crystal; symmetry; theory; remark; E_mix (ref. Ga2AlSb3 and Ga2AlAs3, both F222) [meV/atom]
Ga4Al2Sb5As; C222; GGA-PBEsol; doubtful: the cell and its end members may not have kept one structure; 14.20